Relaxed structures from a DFT study of a Ga dangling bond (backed by two As and one O) near the interface of Al2O3 on cation-terminated In0.5Ga0.5As(001)

They can include metastable forms and reference structures, such as a clean host or a free molecule. Learned potentials proposed many of the starting structures, and made any amorphous part.

A reaction's end (Al58As48Ga28H2In28O98), relaxed in r2SCAN:
262
Lattice="11.849 0 0 0 11.7451 0 0.4268 0.5867 31.418" pbc="T T T"
In 6.619 5.655 0.005
In 0.495 0.135 0.061
Ga 9.103 3.128 0.142
In 11.38 6.613 0.248
O 7.836 10.66 0.18
In 5.902 0.335 0.354
Ga 3.926 2.349 0.679
Ga 8.969 9.354 0.829
Ga 2.942 9.175 0.869
As 4.554 4.645 1.491
As 7.735 1.725 1.668
As 10.28 4.715 1.691
As 1.798 1.655 1.81
As 1.591 7.416 1.772
As 7.612 7.471 1.751
As 10.625 10.767 1.886
As 4.499 10.586 2.01
In 0.137 3.232 3.106
In 6.132 3.239 3.134
Ga 3.142 6.021 3.145
Ga 9.108 0.337 3.234
Ga 8.938 6.077 3.273
In 6.064 8.943 3.28
In 0.152 9.067 3.292
Ga 3.055 0.257 3.411
As 1.764 4.611 4.644
As 7.704 10.519 4.627
As 4.532 1.769 4.69
As 10.402 1.827 4.705
As 4.391 7.543 4.698
As 10.364 7.565 4.688
As 7.616 4.643 4.762
As 1.724 10.494 4.815
In 6.097 0.227 6.127
In 0.162 6.111 6.122
Ga 9.018 9.065 6.142
In 0.101 0.288 6.174
Ga 3.125 3.178 6.152
Ga 9.02 3.205 6.203
In 6.014 6.128 6.193
Ga 3.093 9.033 6.222
As 1.74 1.733 7.627
As 7.658 1.708 7.642
As 10.401 4.671 7.634
As 7.641 7.615 7.624
As 4.481 10.529 7.629
As 10.363 10.533 7.626
As 4.437 4.647 7.656
As 1.714 7.574 7.656
Ga 9.013 0.243 9.108
Ga 3.098 0.253 9.082
In 0.131 3.185 9.112
In 6.055 3.183 9.107
Ga 3.079 6.112 9.108
Ga 9.022 6.146 9.074
In 6.048 9.064 9.124
In 11.949 9.06 9.097
As 7.658 4.689 10.55
As 1.699 10.545 10.542
As 4.444 1.724 10.569
As 10.381 1.708 10.581
As 1.698 4.689 10.579
As 4.452 7.561 10.575
As 10.372 7.579 10.583
As 7.649 10.53 10.585
In 6.079 0.294 12.039
Ga 3.067 3.215 12
Ga 9.022 3.224 12.009
Ga 3.035 9.033 11.967
Ga 8.992 9.032 12.034
In 11.97 0.241 12.075
In 6.078 6.132 12.075
In 11.966 6.134 12.095
As 4.418 10.498 13.361
As 1.683 1.814 13.485
As 7.657 1.814 13.493
As 4.441 4.649 13.49
As 10.341 10.479 13.501
As 10.381 4.635 13.554
As 1.692 7.646 13.553
As 7.676 7.583 13.581
Ga 3.095 12.011 14.747
Ga 9.014 0.29 14.887
Ga 3.076 6.12 14.93
In 6.007 9.132 14.9
In 5.993 3.191 15.015
In 11.953 3.208 15.11
Ga 9.038 6.064 15.068
In 11.829 8.99 15.072
As 1.626 10.707 16.21
As 4.51 1.473 16.334
As 7.475 10.773 16.301
As 4.511 7.563 16.385
As 10.383 1.577 16.5
As 7.664 4.545 16.533
As 1.785 4.716 16.484
As 10.393 7.441 16.686
Ga 2.913 9.06 17.412
Ga 8.771 9.123 17.494
Ga 3.079 2.917 17.623
In 6.434 6.448 17.794
In 0.44 0.485 18.025
Ga 8.892 2.821 18.003
O 1.535 8.013 18.152
In 6.091 0.402 18.279
In 0.508 6.196 18.299
O 7.39 8.174 18.384
O 1.629 2.134 18.58
O 7.859 1.504 18.924
O 4.344 3.346 18.939
H 9.663 3.702 19.021
O 2.823 10.034 19.089
O 8.759 10.181 19.117
O 3.376 6.037 19.509
O 4.341 0.715 19.598
Al 1.363 8.998 19.587
Al 7.233 9.312 19.75
O 5.738 10.265 19.664
O 0.743 4.639 19.761
Al 4.588 4.854 19.781
O 6.078 5.847 19.789
O 11.512 9.351 19.829
O 11.675 11.778 19.958
Al 1.166 2.969 20.064
Al 10.205 10.658 20.124
Al 4.053 10.802 20.143
O 11.811 6.977 20.471
Al 4.389 2.262 20.57
Al 8.029 1.488 20.744
O 11.481 2.518 20.811
O 6.29 2.218 20.894
Al 3.116 6.831 20.994
O 2.281 8.337 20.95
O 9.592 0.506 21.114
O 2.614 2.945 21.083
Al 0.481 5.529 21.246
O 7.215 8.226 21.186
Al 11.024 8.356 21.334
O 4.769 4.041 21.37
Al 6.218 6.731 21.357
O 9.61 9.56 21.412
O 8.583 3.112 21.495
Al 11.438 0.864 21.633
O 3.212 10.634 21.8
Al 10.312 3.301 21.932
Al 6.726 3.703 21.904
O 7.359 11.938 21.913
O 2.146 5.678 21.992
O 4.57 6.948 21.985
O 4.32 1.219 22.169
O 10.98 4.922 22.227
O 1.265 0.936 22.384
Al 3.089 4.092 22.431
O 6.947 5.452 22.351
O 9.911 7.404 22.465
Al 8.51 8.567 22.488
O 0.354 9.067 22.521
Al 2.173 9.265 22.471
Al 6.001 1.103 22.603
Al 8.992 11.501 22.802
Al 2.891 12.123 22.813
O 10.875 11.457 23.036
O 11.021 2.322 23.236
O 6.539 2.709 23.356
Al 10.299 6.04 23.482
O 1.618 3.76 23.6
O 2.895 8.114 23.638
O 4.172 4.763 23.695
O 8.556 9.975 23.663
Al 1.056 2.074 23.786
Al 3.819 6.573 23.797
O 7.605 7.698 23.817
Al 11.82 10.236 23.817
O 8.838 1.169 23.955
Al 7.299 5.996 24.035
O 1.805 10.346 24.07
O 8.968 5.185 24.231
O 6.168 0.472 24.37
O 2.809 1.305 24.353
O 11.77 6.37 24.436
Al 7.333 1.786 24.608
Al 1.203 5.118 24.726
O 5.282 6.812 24.746
Al 10.32 1.677 24.886
Al 8.171 8.949 25.088
Al 2.411 8.993 25.103
O 12.1 1.469 25.231
Al 5.05 4.686 25.246
O 6.814 4.8 25.244
O 11.027 9.564 25.233
O 2.647 5.95 25.26
O 6.347 9.55 25.382
O 9.467 7.577 25.542
Al 8.541 4.15 25.705
Al 11.409 7.781 25.699
O 10.236 3.356 25.757
Al 6.071 11.231 25.844
Al 3.7 1.485 25.874
Al 5.395 8.165 25.903
O 4.638 3.045 25.972
O 7.831 2.53 26.075
O 1.25 8.322 26.213
O 3.73 8.766 26.23
O 9.764 0.509 26.283
O 1.051 4.302 26.302
O 4.568 11.823 26.538
O 8.586 9.719 26.681
Al 10.287 10.513 26.693
Al 0.748 1.055 26.835
O 4.549 5.37 26.919
Al 2.627 5.122 27.027
O 11.137 6.598 27.046
O 12.118 11.178 27.049
O 2.397 1.524 27.116
Al 11.416 3.663 27.05
Al 9.373 6.673 27.054
O 6.57 7.481 27.087
O 8.737 5.051 27.25
O 6.939 12.064 27.186
Al 8.458 1.268 27.369
Al 2.596 8.098 27.608
Al 4.876 3.675 27.739
O 11.577 2.084 27.881
O 1.901 6.456 27.993
Al 7.616 8.874 28.027
Al 5.613 6.338 28.141
O 3.123 3.838 28.234
O 10.802 9.493 28.213
Al 5.402 12.105 28.34
O 4.161 7.553 28.421
O 6.021 9.72 28.408
O 4.908 2.109 28.497
O 8.838 2.662 28.529
O 6.294 4.613 28.484
Al 12.082 6.214 28.458
O 8.845 7.498 28.455
O 11.666 4.504 28.624
Al 12.211 10.433 28.617
Al 3.074 1.975 28.745
Al 8.048 4.219 28.72
O 1.95 9.526 28.699
O 9.218 12.048 28.84
O 3.678 11.918 29.135
Al 10.533 1.425 29.218
Al 5.192 8.571 29.427
Al 9.966 8.511 29.455
O 8.398 9.528 29.531
O 11.373 7.211 29.658
O 11.784 11.815 29.704
O 6.187 7.121 29.76
Al 3.019 10.478 29.769
O 6.492 12.028 29.807
Al 0.565 3.543 29.937
Al 8.055 11.188 29.858
O 1.781 2.254 29.971
O 8.371 4.743 30.435
O 10.892 2.679 30.563
O 4.184 9.394 30.578
O 1.103 4.96 30.858
H 1.997 4.929 31.212
O 10.45 8.867 31.164
O 2.153 10.785 31.266

A reaction's end (Al58As48Ga28H2In28O98), relaxed in HSE06:
262
Lattice="11.849 0 0 0 11.7451 0 0.4268 0.5867 31.418" pbc="T T T"
Ga 9.024 3.126 0.113
In 6.486 5.665 0.085
O 7.914 10.584 0.142
In 0.493 0.07 0.213
In 11.518 6.339 0.206
In 6.164 11.746 0.519
Ga 9.013 9.233 0.842
Ga 2.929 9.111 0.903
As 4.473 4.698 1.601
As 1.84 1.784 1.691
As 7.653 1.778 1.701
As 10.221 4.658 1.714
As 1.562 7.381 1.826
As 7.56 7.481 1.782
As 10.568 10.726 1.926
As 4.438 10.59 2.048
In 0.119 3.168 3.078
In 6 3.275 3.158
Ga 3.19 6.071 3.224
Ga 9.062 0.356 3.256
Ga 8.901 6.073 3.28
In 6.035 8.949 3.331
In 0.131 9.049 3.319
Ga 2.997 0.387 3.353
As 1.721 4.616 4.629
As 4.488 1.781 4.725
As 10.377 1.831 4.72
As 10.336 7.556 4.704
As 7.669 10.536 4.655
As 7.581 4.626 4.763
As 4.375 7.596 4.787
As 1.717 10.538 4.772
In 6.062 0.245 6.146
In 0.145 6.104 6.123
In 11.93 0.284 6.162
Ga 3.065 3.205 6.16
Ga 8.997 3.22 6.213
In 6.008 6.125 6.205
Ga 3.064 9.1 6.245
Ga 8.998 9.067 6.153
As 1.699 1.737 7.636
As 10.385 4.682 7.648
As 7.618 7.621 7.64
As 10.348 10.54 7.631
As 7.63 1.722 7.652
As 4.411 4.657 7.66
As 1.684 7.597 7.65
As 4.46 10.562 7.665
Ga 3.068 0.279 9.1
Ga 8.992 0.252 9.108
In 6.028 3.198 9.107
In 11.955 3.194 9.118
Ga 3.056 6.133 9.102
Ga 9.005 6.155 9.085
In 6.025 9.072 9.127
In 11.927 9.067 9.1
As 4.428 1.742 10.581
As 10.363 1.714 10.587
As 1.677 4.699 10.579
As 7.633 4.694 10.556
As 4.436 7.571 10.581
As 10.358 7.59 10.592
As 7.626 10.535 10.588
As 1.673 10.552 10.551
In 6.06 0.301 12.033
Ga 3.048 3.229 12.003
Ga 9.002 3.227 12.009
Ga 3.017 9.042 11.97
Ga 8.972 9.041 12.036
In 11.951 0.25 12.074
In 6.06 6.141 12.072
In 11.952 6.144 12.089
As 4.408 10.507 13.363
As 1.665 1.817 13.488
As 7.635 1.813 13.495
As 10.37 4.644 13.547
As 4.43 4.658 13.493
As 10.326 10.49 13.503
As 1.675 7.649 13.555
As 7.657 7.587 13.583
Ga 3.083 12.016 14.753
Ga 8.997 0.294 14.89
Ga 3.065 6.125 14.93
In 5.993 9.139 14.893
In 5.979 3.196 15.004
In 11.94 3.22 15.092
Ga 9.025 6.065 15.06
In 11.817 9.001 15.058
As 1.608 10.707 16.216
As 4.51 1.48 16.335
As 7.464 10.762 16.308
As 4.505 7.569 16.38
As 10.371 1.601 16.489
As 7.646 4.547 16.526
As 1.772 4.711 16.482
As 10.392 7.442 16.671
Ga 2.901 9.055 17.41
Ga 8.763 9.106 17.494
Ga 3.075 2.917 17.628
In 6.42 6.447 17.786
In 0.419 0.509 17.997
Ga 8.87 2.827 18.002
O 1.531 8.003 18.159
In 6.093 0.398 18.263
In 0.492 6.195 18.276
O 7.384 8.159 18.387
O 1.623 2.134 18.582
O 7.844 1.502 18.927
O 4.343 3.339 18.947
H 9.636 3.71 19.03
O 2.83 10.022 19.089
O 8.763 10.155 19.119
O 3.384 6.024 19.512
O 4.362 0.707 19.602
Al 1.368 8.99 19.587
Al 7.23 9.3 19.744
O 5.742 10.256 19.668
O 0.73 4.638 19.752
Al 4.592 4.844 19.786
O 6.08 5.836 19.782
O 11.525 9.354 19.848
O 11.66 11.777 19.923
Al 1.169 2.973 20.061
Al 10.206 10.646 20.117
Al 4.059 10.796 20.135
O 11.809 6.976 20.468
Al 4.397 2.256 20.568
Al 8.032 1.484 20.743
O 11.495 2.508 20.827
O 6.295 2.219 20.902
O 2.289 8.333 20.947
Al 3.114 6.823 20.984
O 9.595 0.498 21.103
O 2.621 2.945 21.076
Al 0.476 5.528 21.232
O 7.214 8.216 21.186
Al 6.225 6.716 21.344
Al 11.031 8.354 21.335
O 4.774 4.036 21.376
O 9.614 9.556 21.412
O 8.594 3.103 21.499
Al 11.454 0.839 21.598
O 3.213 10.641 21.791
Al 10.322 3.287 21.941
Al 6.74 3.695 21.904
O 7.371 11.947 21.924
O 2.142 5.675 21.988
O 4.575 6.934 21.971
O 4.327 1.218 22.176
O 10.983 4.916 22.224
O 6.958 5.446 22.348
O 1.271 0.936 22.38
Al 3.097 4.091 22.416
O 9.906 7.398 22.452
Al 8.511 8.563 22.484
O 0.364 9.051 22.527
Al 2.18 9.271 22.457
Al 6.008 1.106 22.604
Al 9.015 11.49 22.784
Al 2.896 12.124 22.812
O 10.9 11.446 22.999
O 11.032 2.345 23.266
O 6.554 2.705 23.354
Al 10.296 6.04 23.468
O 1.629 3.749 23.58
O 2.927 8.133 23.613
O 4.169 4.769 23.692
O 8.57 9.968 23.654
Al 1.042 2.071 23.772
Al 3.839 6.587 23.754
O 7.614 7.698 23.826
Al 11.831 10.233 23.805
O 8.882 1.149 23.943
Al 7.325 5.992 24.028
O 1.812 10.342 24.058
O 8.981 5.186 24.241
O 6.194 0.478 24.386
O 2.817 1.288 24.364
O 11.763 6.38 24.413
Al 7.381 1.772 24.572
Al 1.184 5.123 24.657
O 5.278 6.819 24.738
Al 10.327 1.692 24.91
Al 2.422 8.985 25.078
Al 8.191 8.957 25.087
O 12.113 1.472 25.235
Al 5.066 4.705 25.221
O 6.82 4.806 25.237
O 2.618 5.994 25.176
O 11.043 9.581 25.234
O 6.365 9.569 25.394
O 9.485 7.591 25.542
Al 8.557 4.155 25.726
Al 11.413 7.792 25.686
O 10.261 3.374 25.788
Al 3.709 1.475 25.881
Al 5.41 8.179 25.887
Al 6.106 11.252 25.873
O 7.865 2.527 26.023
O 4.608 3.066 25.985
O 1.262 8.333 26.197
O 3.739 8.775 26.21
O 9.774 0.519 26.294
O 1.079 4.332 26.26
O 4.604 11.848 26.566
O 8.604 9.728 26.677
Al 10.301 10.52 26.703
Al 0.752 1.05 26.834
Al 2.623 5.242 26.867
O 4.519 5.385 26.876
O 11.152 6.588 27.021
Al 9.387 6.681 27.049
O 2.408 1.521 27.135
Al 11.467 3.66 27.058
O 6.571 7.497 27.083
O 12.13 11.181 27.076
O 6.968 12.082 27.232
O 8.711 5.083 27.253
Al 8.481 1.322 27.39
Al 2.616 8.136 27.595
Al 4.905 3.665 27.701
O 11.57 2.067 27.868
O 1.932 6.478 27.945
Al 7.646 8.876 28.031
Al 5.603 6.368 28.134
O 3.081 3.934 28.188
O 10.831 9.481 28.218
Al 12.113 6.21 28.415
O 4.172 7.577 28.407
O 6.055 9.732 28.438
Al 5.455 12.114 28.387
O 4.835 2.121 28.514
O 8.641 2.707 28.512
O 6.238 4.646 28.452
O 8.874 7.501 28.454
O 11.736 4.5 28.62
Al 0.39 10.407 28.628
Al 7.986 4.275 28.735
O 1.979 9.525 28.699
Al 3.059 1.787 28.799
O 9.289 12.111 28.859
H 3.105 4.337 29.093
O 3.72 11.856 29.164
Al 10.69 1.339 29.269
Al 5.214 8.574 29.434
Al 10.008 8.483 29.474
O 8.456 9.55 29.491
O 11.457 7.193 29.643
O 6.191 7.121 29.756
Al 3.03 10.434 29.815
Al 8.114 11.202 29.808
O 11.871 11.768 29.754
O 1.734 2.257 29.884
O 6.54 12.05 29.861
Al 0.524 3.572 30.029
O 10.844 2.672 30.54
O 8.29 4.775 30.453
O 4.195 9.353 30.603
O 1.197 4.861 31.006
O 10.459 8.751 31.181
Ga 3.099 4.218 31.268
O 2.172 10.759 31.297
